| Crystal | Symmetry | System | Theory | Remark | Result |
|---|---|---|---|---|---|
| stishovite (SiO2) | P42/mnm | Bi substituting for Si, 1 in 8 | r²SCAN | doubtful | ΔE_sub 10.18 eV |
| NbTiC2 | R-3m | (11-20) surface, 9.3 Å thick | GGA-PBE | - | electron work function 3.89 eV |
| BaNCSCl | P21/m | (010) surface, 6.9 Å film | GGA-PBEsol | - | EA 1.64 eV |
| Hf4CN3 | Cmmm | neutral Hf vacancy (VHf) (next to 2 C and 4 N), 32-atom host supercell | GGA-PBEsol | - | mean radial displacement of the defect's first coordination shell (positive outward) 0.085 angstrom; maximum atomic displacement in the host lattice 0.105 angstrom |